DFT results

## As2 Ga1 In5 P4 in #1
AM05 results
remark: doubtful: it includes the strain energy of another functional's geometry
energy of mixing from Ga3AsP2 and In3AsP2 in the Cc structure: 8.983 meV/atom